Computed values

| Compound | System | Method | Remark | Theoretical intrinsic coercivity from the steepest slope of the polarization-reversal path, forward [MV/cm] | Intrinsic Ec from the steepest slope of the path (backward) [MV/cm] |
|---|---|---|---|---|---|
| Dy-doped wurtzite GaN with Dy on 33.3% of cation sites | zero stress, single Ga32Dy16N48 SQS, homogeneous polarization switching via the nonpolar h-BN-like phase | r2SCAN+rVV10 | this method missed its lab check; real films switch at far lower fields | 23.3 | 24.0 |
| yttrium- and cerium-doped Pca2_1 HfO2 with the two dopants on 12.5% and 6.25% of the cation sites respectively and 3.12% of the O sites vacant for charge compensation | zero pressure, single Hf26Y4Ce2O62 SQS realization, uniform (no nucleation or domain walls) switching via Pbcm with through-plane O displacement past the cations | PBEsol | the same calculation in r2SCAN+rVV10 missed its lab check; the polar phase is strongly distorted; real films switch at far lower fields | 26.7 | 25.7 |
| wurtzite-structure AlN containing 4.17 at.% magnesium and 4.17 at.% tin relative to total cations | zero stress, single Al44Mg2Sn2N48 SQS, homogeneous polarization switching via the nonpolar h-BN-like phase | PBEsol | the same calculation in r2SCAN+rVV10 missed its lab check; real films switch at far lower fields | 26.5 | 26.5 |
| Gd-doped wurtzite Al0.83Sc0.17N with Gd on 8.33% of cation sites | zero stress, single Al36Sc8Gd4N48 SQS, homogeneous polarization switching via the nonpolar h-BN-like phase | LDA | the same calculation in r2SCAN+rVV10 missed its lab check; real films switch at far lower fields | 17.0 | 17.2 |
| wurtzite AlN with Er on 4.17% of the cation sites | stress-free, one quasi-random Al46Er2N48 cell, uniform polarization reversal through the layered hexagonal structure | LDA | the same calculation in r2SCAN+rVV10 missed its lab check; real films switch at far lower fields | 26.6 | 26.6 |
| aluminum-doped Hf0.5Zr0.5O2 in the polar Pca2_1 phase, Al on 6.25% of cation sites with compensating V_O on 1.56% of O sites | zero pressure, single Hf15Zr15Al2O63 SQS realization, uniform (no nucleation or domain walls) switching via Pbcm with through-plane O displacement past the cations | LDA | the same calculation in r2SCAN+rVV10 missed its lab check; real films switch at far lower fields | 18.5 | 16.1 |
| cation-codoped polar orthorhombic ZrO2 containing Y (6.25% of cation sites) and Ta (6.25% of cation sites) | (001) thin film, in-plane biaxial strain -2%, one Zr28Y2Ta2O64 quasirandom supercell, homogeneous ferroelectric switching with the path passing through the tetragonal polymorph | LDA | the same calculation in r2SCAN+rVV10 missed its lab check; real films switch at far lower fields | 9.4 | 9.5 |
| lanthanum-doped Hf0.5Zr0.5O2 in the polar Pca2_1 phase, La on 6.25% of cation sites with compensating V_O on 1.56% of O sites | uniform cation-plane-crossing switching path through Pbcm (oxygen crosses), (001) film, ε_biax = +1%, one quasirandom Hf15Zr15La2O63 cell | r2SCAN+rVV10 | this method missed its lab check; real films switch at far lower fields | 16.1 | 15.6 |
| cation-codoped polar orthorhombic ZrO2 containing Al (3.12% of cation sites) and Ta (3.12% of cation sites) | unstressed, one Zr30AlTaO64 SQS, uniform polarization inversion, polar → tetragonal → reversed polar | r2SCAN+rVV10 | this method missed its lab check; real films switch at far lower fields | 7.9 | 9.2 |
| polar orthorhombic (Pca21) Hf0.5Zr0.5O2 with Sc on 6.25% of the cation sites and compensating vacancies on 1.56% of the O sites | (111) film at +2% biaxial strain, one quasi-random Hf15Zr15Sc2O63 cell, uniform polarization reversal through the tetragonal structure | r2SCAN | the same calculation in r2SCAN+rVV10 missed its lab check; real films switch at far lower fields | 7.4 | 7.3 |
| Si-alloyed polar Pca2₁ ZrO2 with Si on 6.25% of cation sites | zero stress, single Zr30Si2O64 SQS cell, homogeneous polarization switching with polar and spacer layers interchanged | r2SCAN | the same calculation in r2SCAN+rVV10 missed its lab check; real films switch at far lower fields | 23.8 | 6.8 |
| Y-doped wurtzite Al0.83Sc0.17N with Y on 12.5% of cation sites | zero stress, single Al34Sc8Y6N48 SQS, homogeneous polarization switching via the nonpolar h-BN-like phase | r2SCAN | the same calculation in r2SCAN+rVV10 missed its lab check; real films switch at far lower fields | 18.8 | 20.6 |
| strontium-doped HfO2 in the polar Pca2_1 phase, Sr on 6.25% of cation sites with compensating V_O on 3.12% of O sites | unstressed, one Hf30Sr2O62 SQS, uniform polarization inversion, polar → tetragonal → reversed polar | r2SCAN+rVV10 | this method missed its lab check; the tetragonal structure is distorted; real films switch at far lower fields | 12.3 | 9.6 |
| gadolinium-doped Hf0.5Zr0.5O2 in the polar Pca2_1 phase, Gd on 6.25% of cation sites with compensating V_O on 1.56% of O sites | Hf15Zr15Gd2O63 SQS (one configuration), (001) film strained biaxially by -3%, collective polarization reversal with role reversal of polar and spacer layers | r2SCAN+rVV10 | this method missed its lab check; real films switch at far lower fields | 11.5 | 7.8 |
| polar orthorhombic (Pca21) ZrO2 with Sn on 3.12% of the cation sites | stress-free, one quasi-random Zr31SnO64 cell, uniform polarization reversal with oxygen crossing the cation planes, through Pbcm | r2SCAN+rVV10 | this method missed its lab check; real films switch at far lower fields | 13.5 | 13.5 |
| cation-codoped polar orthorhombic ZrO2 containing Sc (12.5% of cation sites) and Nb (12.5% of cation sites) | zero pressure, single Zr24Sc4Nb4O64 SQS realization, uniform (no nucleation or domain walls) switching via Pbcm with through-plane O displacement past the cations | r2SCAN+rVV10 | this method missed its lab check; real films switch at far lower fields | 14.2 | 13.6 |